DFT results

Pnma GeSe(001) on R-3m GeSb2Te4(0001) was studied in r2SCAN+rVV10 with HSE06 band edges, where its VBM of GeSe relative to GeSb2Te4 equals -0.141 eV and its CBM of GeSe relative to GeSb2Te4 equals 0.963 eV.
Within r2SCAN+rVV10 with HSE06 band edges, the CuBS2(101) [I-42d]/SrO(100) [Fm-3m] heterojunction is found to have a VBM of CuBS2 relative to SrO of 1.17 eV and a CBM of CuBS2 relative to SrO of -0.865 eV.
Within r2SCAN+rVV10 with HSE06 band edges, the LiF(100) [Fm-3m]/Ar(100) [Fm-3m] heterojunction, fit 2 is found to have a VBM of LiF relative to Ar of 1.58 eV and a CBM of LiF relative to Ar of 3.02 eV.
the KBr(110) [Fm-3m]/CdSe(10-10) [P6_3mc] heterojunction, fit 2 was studied in r2SCAN+rVV10 with HSE06 band edges, where its VBM of KBr relative to CdSe equals -1.64 eV and its CBM of KBr relative to CdSe equals 2.42 eV.
the ZnS(100) [F-43m]/Sm2O2S(01-11) [P-3m1] heterojunction was studied in r2SCAN+rVV10 with HSE06 band edges (remark: 4f levels left out), where its VBM of ZnS relative to Sm2O2S equals 0.374 eV and its CBM of ZnS relative to Sm2O2S equals -0.155 eV.
the Na2O(111) [Fm-3m]/Th3N4(0001) [R-3m] heterojunction, fit 2 was studied in r2SCAN+rVV10 with HSE06 band edges, where its VBM of Na2O relative to Th3N4 equals -0.687 eV and its CBM of Na2O relative to Th3N4 equals 0.670 eV.
P-421m BaS3(001) on Fd-3m C(100) was studied in r2SCAN+rVV10 with HSE06 band edges, where its VBM of BaS3 relative to C equals 0.0590 eV and its CBM of BaS3 relative to C equals -2.79 eV.
Within r2SCAN+rVV10 with HSE06 band edges, the SrMg2As2(0001) [P-3m1]/CaMg2As2(0001) [P-3m1] heterojunction, fit 2 is found to have a VBM of SrMg2As2 relative to CaMg2As2 of -0.0752 eV and a CBM of SrMg2As2 relative to CaMg2As2 of -0.0596 eV.
the SrS(100) [Fm-3m]/BaSnO3(100) [Pm-3m] heterojunction was studied in r2SCAN+rVV10 with HSE06 band edges, where its VBM of SrS relative to BaSnO3 equals 1.89 eV and its CBM of SrS relative to BaSnO3 equals 2.72 eV.
Within r2SCAN+rVV10 with HSE06 band edges, the GaAs(111)B [F-43m]/InSe(0001) [R3m] heterojunction is found to have a VBM of GaAs relative to InSe of 1.35 eV and a CBM of GaAs relative to InSe of 1.54 eV.
Within r2SCAN+rVV10 with HSE06 band edges, the KBr(100) [Fm-3m]/GaSe(0001) [P6_3/mmc] heterojunction is found to have a VBM of KBr relative to GaSe of -1.22 eV and a CBM of KBr relative to GaSe of 2.50 eV.
the NaBr(100) [Fm-3m]/RbHoSe2(10-11) [R-3m] heterojunction was studied in r2SCAN+rVV10 with HSE06 band edges (remark: 4f levels left out), where its VBM of NaBr relative to RbHoSe2 equals -1.91 eV and its CBM of NaBr relative to RbHoSe2 equals 0.868 eV.
Within r2SCAN+rVV10 with HSE06 band edges, the CaO(100) [Fm-3m]/CrSBr(001) [Pmmn] heterojunction is found to have a VBM of CaO relative to CrSBr of 0.759 eV and a CBM of CaO relative to CrSBr of 4.34 eV.
the SrBi2O4(100) [C2/m]/CuInSe2(101) [I-42d] heterojunction was studied in r2SCAN+rVV10 with HSE06 band edges, where its VBM of SrBi2O4 relative to CuInSe2 equals -1.16 eV and its CBM of SrBi2O4 relative to CuInSe2 equals 1.63 eV.
the CdSe(100) [F-43m]/PbSe(100) [Fm-3m] heterojunction, fit 2 was studied in r2SCAN+rVV10 with HSE06 band edges, where its VBM of CdSe relative to PbSe equals -0.944 eV and its CBM of CdSe relative to PbSe equals 0.136 eV.
P-3m1 MgBr2(0001) on Fm-3m Na2S(111) was studied in r2SCAN+rVV10 with HSE06 band edges, where its VBM of MgBr2 relative to Na2S equals -3.32 eV and its CBM of MgBr2 relative to Na2S equals -1.45 eV.